First-principles data

Q: What does r2SCAN+U+rVV10 give for MgMnO3 (R-3)?
A: The bulk modulus K is 186 GPa.

Q: What does DFT-PBEsol give for the (112) surface of ThFe2SiC (Cmcm) (no spin)?
A: The work function φ is 3.77 eV.

Q: What does r2SCAN, with faces that a learned potential relaxed and DFT didn't give for Sr₆ZrO₈ (Fm3̄m)?
A: The nanoparticle formation energy ΔE_f at a size of 5 nm, using slab models relaxed only with a machine-learned interatomic potential is -3.043 eV atom⁻¹.

Q: What does DFT-r2SCAN give for Ti₅Si₄ (211) (P4₁2₁2)?
A: The surface energy γ is 2.18 J m⁻².